Computed values

Crystal  Symmetry  System  Method  Remark  Surface formation energy [J/m^2]
ScBeZn(10$\bar{1}$1) slab  P$\bar{6}$m2  -  DFT-r2SCAN  -  1.36
scheelite-type zirconium orthosilicate(0 0 1) slab  -  -  DFT-r2SCAN  -  1.15
BaCaPCl  R3m  (11-20) surface  DFT-r2SCAN  -  0.67
CaLaCo2H6  Fm-3m  (111) surface  DFT-r2SCAN  -  0.71
Ca$_{3}$Al$_{2}$Sb$_{4}$(2 0 $\bar{1}$) slab  C2/c  -  DFT-r2SCAN  may be polar  0.57
Ta10Ga5GeC2  Pmma  (012) surface  DFT-r2SCAN  -  2.46
Pt$_{3}$Zn$_{2}$Ga(3 1 1) slab  Pmmm  -  r²SCAN+rVV10  -  1.55
InTiS2  P63/mmc  (0001) surface  DFT-r2SCAN  -  0.26
PtSn$_{3}$Se$_{4}$S$_{4}$(01$\bar{1}$4) slab  P$\bar{3}$m1  -  r²SCAN+rVV10  -  0.58
Zr6RuOs2  I4/mcm  (103) surface  DFT-r2SCAN  -  1.97
disilicon tritelluride (Si$_{2}$Te$_{3}$)  Cm  (1 1 2) face  DFT-r2SCAN  -  0.20
Ti$_{3}$SnO$_{7}$(0 0 1) slab  P2$_{1}$/m  -  DFT-r2SCAN  -  0.63
Mg3Nb6O11  P-3m1  (02-21) surface  r²SCAN+rVV10  may be polar  2.12
TiRe$_{5}$O$_{18}$(10$\bar{1}$0) slab  P$\bar{3}$m1  -  DFT-r2SCAN  -  0.30
ErWB4  P6/mmm  (10-11) surface  DFT-r2SCAN  -  2.31
Rb$_{3}$Te(1 0 2) slab  Pnma  -  DFT-r2SCAN  -  0.12
Cu$_{2}$Ta$_{4}$O$_{11}$(0 0 1) slab  C2/c  -  r²SCAN+U  may be polar  1.32
V$_{3}$AlH(0 0 1) slab  P4$_{2}$/mnm  -  DFT-r2SCAN  -  2.25
MnSc2S4  Fd-3m  (100) surface  DFT-r2SCAN  may be polar  0.85
K2Na2Sn2Sb2IBr  R3m  (11-23) surface  r²SCAN+rVV10  may be polar  0.48
oxygen monofluoride (OF)  C2/c  (1 1 $\bar{2}$) face  r²SCAN+rVV10  -  0.14
Na$_{2}$InAlGe$_{4}$(1 0 $\bar{1}$) slab  Cc  -  r²SCAN+rVV10  may be polar  0.77
Cs$_{2}$TlAs$_{7}$(0 1 0) slab  P2$_{1}$2$_{1}$2$_{1}$  -  r²SCAN+rVV10  perhaps lowered by a distortion  0.24
Sc$_{2}$W$_{4}$Si$_{3}$C$_{3}$(1 3 $\bar{1}$) slab  C2/m  -  DFT-r2SCAN  -  1.71
SrLaRu2O6  Pmn21  (011) surface  DFT-r2SCAN  -  1.37
MnBeB$_{3}$(1 0 1) slab  P2/m  -  DFT-r2SCAN  -  2.58
CsTl$_{3}$Sn$_{4}$TeS$_{5}$(1 1 0) slab  P2$_{1}$  -  r²SCAN+rVV10  -  0.26
Ca$_{6}$FeN$_{5}$(0 1 2) slab  Pbcm  -  DFT-r2SCAN  -  0.85
Cd$_{2}$In$_{6}$Sn$_{2}$AsP$_{9}$(5 1 0) slab  C2  -  r²SCAN+rVV10  -  0.84
Nb$_{3}$Ag(1 1 0) slab  P4/mmm  -  r²SCAN+rVV10  -  2.27
SrCaSn$_{2}$O$_{6}$(0 1 1) slab  Pmc2$_{1}$  -  DFT-r2SCAN  -  1.37
mercuric sulfide (HgS)  Pnma  (2 1 0) face  r²SCAN+D4  -  0.30